Calculated properties

Compound & Space group & System & Theory & Result & experimental value \\
\hline
B2 AlRu & - & element: Ru & r²SCAN, harmonic & single-axis r.m.s. atomic displacement √⟨u²⟩ of Ru at T = 298 K (r2SCAN meta-GGA) 0.059 Å & - \\
Cu2SiSe3 & #9 & - & r²SCAN & mass per unit volume 5.25 g/cm³; decomposition energy (negative if stable) 18 meV/atom; energy of cohesion 3.70 eV/atom & density 5.15 g/cm³ (β, monoclinic) \\